Computed values

When Al2GeSe (space group I-42d) is calculated with r2SCAN, the E$_f$ is -0.44 eV per atom.

We ran r2SCAN on Mn$_2$C (space group Pnnm) and found that its maximum local magnetic moment is 2.55 μ_B, its saturation magnetisation μ_0M_s is 1.95 T, its absolute spin polarisation at the Fermi level is 13 % and its energy by which FM order is favored over the best competing order is 75 meV per magnetic atom.

We ran r2SCAN on ordered Ba$_{0.5}$Ca$_{0.5}$S (space group P4/mmm) and found that its mass density is 3.49 g/cm^3, its decomposition energy (negative if stable) is 133 meV per atom and its atomization energy per atom is 4.82 eV per atom.

When Bi7Ta3O18 (space group P1) is calculated with DD-r²SCANH with spin-orbit coupling, the DD-r²SCANH E$_g$(min. direct) − E$_g$(fundamental) is 0.16 eV.

We ran r²SCANh on ZnIn2GeN4 (space group I-42m) and found that its calculated direct band gap is 1.45 eV, its mass density is 6.63 g/cm^3 and its decomposition energy (negative if stable) is 48 meV per atom.

When interstitial P in Cs2In2Sb3 (space group P21/c) is calculated with the study of a defect (r²SCAN+rVV10, against HSE06's band edges), the ΔE$_f$ of the defect at midgap under optimal growth conditions for its formation is 1.21 eV and the interstitial formation energy at mid-gap (elemental reference) is 0.98 eV.

When HgCd$_2$Se$_2$S (space group P3m1) is calculated with HSE06, the E$_f$ is -0.61 eV per atom.

When the (2 0 1) facet of Zr$_2$Co$_2$Zn (space group P4/mbm) is calculated with RPBE, the RPBE molecular adsorption energy of N$_2$ is -0.74 eV.

We ran HSE06 on BaPbTi$_2$O$_6$ (space group Pmm2) and found that its volume per atom is 13.4 Å³/atom.

We ran r2SCAN on half-Heusler MgCuSn and found that its magnetic moment is 0.00 Bohr magnetons per atom.

We ran r2SCAN on La2Bi2Ti3O12 (space group Aea2) and found that its magnetic moment is 0.00 Bohr magnetons per atom.

We ran HSE06 on Ag$_2$CuAsSe$_4$ (space group I$\bar{4}$2m) and found that its calculated direct band gap is 0.05 eV and its calculated energy gap including spin-orbit interaction is 0.00 eV.

We ran r²SCAN+rVV10 on RbHf4S8 (space group R-3m) and found that its mass density is 4.81 g/cm^3, its decomposition energy (negative if stable) is -1 meV per atom, its atomization energy per atom is 5.85 eV per atom and its density of states at the Fermi level is 0.32 per eV per atom.

When the (10$\bar{1}$0) facet of Sc$_3$SiN$_2$ (space group P6$_3$/mmc) is calculated with r²SCAN+rVV10, the specific surface energy is 1.61 J/m2.

When SrGa$_2$S$_4$ (space group Cccm) is calculated with r2SCAN, the optical dielectric constant calculated with r2SCAN is 4.85.

We ran r2SCAN on BiZn$_2$VO$_6$ (space group P$\bar{1}$) and found that its magnetic moment is 0.00 Bohr magnetons per atom.

When TiPd$_2$Cu (space group Pmmn) is calculated with r2SCAN, the magnetic moment is 0.00 Bohr magnetons per atom.

We ran r2SCAN on the (1 0 3) facet of BaAg$_2$Sn$_2$ (space group I4/mmm) and found that its r2SCAN-calculated hydrogen adsorption energy ΔE_H is 0.03 eV, its r2SCAN-calculated chlorine adsorption energy ΔE_Cl is -1.76 eV and its r2SCAN adsorption energy of H relative to that of Cl is 1.79 eV.

We ran r2SCAN on Ag$_8$Zn$_4$Sc$_3$MoF$_{28}$ (space group Pm) (remark: the magnetic order is undecided) and found that its magnetic moment is 0.07 Bohr magnetons per atom.

When Nb$_5$Se$_8$ (space group C2/m) is calculated with r²SCAN+rVV10, the equilibrium crystal shape (ECS) elongation is 1.07, the flatness of the Wulff construction is 4.63, the proportion of the equilibrium particle surface occupied by the dominant facet type is 70 %, the weighted surface energy γ̄ (Wulff shape) is 0.48 J/m2, the E$_f$ of a 5 nm nanoparticle is -0.897 eV per atom and the ECS sphericity is 0.62.

When the (10$\bar{1}$0) facet of Fe$_6$Ga$_2$B (space group P$\bar{6}$2m) is calculated with r2SCAN, the r2SCAN-calculated oxygen adsorption energy ΔE_O is -0.76 eV, the r2SCAN-calculated nitrogen adsorption energy ΔE_N is -0.52 eV and the r2SCAN adsorption energy of N relative to that of O is 0.241 eV.

When Gd$_2$GeB$_2$O$_8$ (space group Pbcn) is calculated with r2SCAN, the E$_f$ is -2.97 eV per atom.

We ran HSE06 on LiAlSi (space group F-43m) and found that its E$_f$ is -0.25 eV per atom.

When the (1 1 $\bar{1}$) facet of Cu$_2$NiO$_4$ (space group C2/c) is calculated with r2SCAN, the workfunction is 5.74 eV.

We ran r²SCAN, against HSE06's band edges on F$_{\mathrm{i}}$ in Ba$_7$SrTi$_8$O$_{24}$ (space group I4mm) and found that its donor ionization energy ΔE$_D$ from the conduction band edge is 1.17 eV, its acceptor level position above E$_v$ is 2.15 eV and its depth of the deepest CTL from the closest band edge is 1.17 eV.

We ran r2SCAN on TiMo$_2$C$_2$ (space group C2/c) and found that its volume per atom is 11.7 Å³/atom.

We ran r²SCAN+rVV10 on Ti$_3$PdZn$_2$ (space group P4mm) and found that its E$_f$ is -0.35 eV per atom.

When Cu$_7$TiV$_8$O$_{32}$ (space group P1) is calculated with r²SCAN+U+rVV10, the elastic shear modulus is 43 GPa and the Young's modulus is 113 GPa.

When the (2 0 1) facet of La$_4$GeTe$_3$ (space group Cmmm) is calculated with r2SCAN (remark: on (201), next to Ge and La), the dissociative adsorption barrier of gas-phase N$_2$ (r2SCAN) is 0.69 eV and the r2SCAN energy of N$_2$ fragments coadsorbed on neighboring sites is -1.50 eV.

When SrPbO$_2$ (space group P2$_1$/m) is calculated with r²SCAN+rVV10, the volume per atom is 17.4 Å³/atom.

When the (310) surface of ε-Ti2N (space group P42/mnm) is calculated with PBEsol, the workfunction is 4.09 eV.

We ran r2SCAN on the (2 2 1) facet of Mg$_2$Zn$_{11}$ (space group Pm$\bar{3}$) and found that its workfunction is 4.19 eV.